According to HSE06 on r2SCAN geometries, an O atom (bonded to 1 In, 1 Ga and 1 Zn; 3.19 Å from the defect) at an O vacancy holding two H (charge 0; as two H on metals; the missing O was bonded to 2 Ga and 1 Zn; nearest metals Ga at 1.9 Å, Zn at 2.1 Å, Ga at 2.2 Å, In at 3.4 Å and Ga at 3.7 Å) in underdense amorphous InGaZnO₄ of density 5.24 g/cm³ (remark: such values missed their lab check; a learned potential made the glass; the sign means little, as η is near 1) has a ¹⁷O quadrupolar coupling constant C_Q of 5.37 MHz.